Calculated properties

Crystal, System, Functional, Remark, Marcus barrier for electron capture in charge state +1 [eV]
monoclinic hafnium oxide, "pair made of the Li interstitial and a Ti substitutional on Hf, net spin moment: 0 μB for charge +1, 1 μB for charge 0", HISS, "such barriers missed their lab check, and real ones can be far lower", 0.72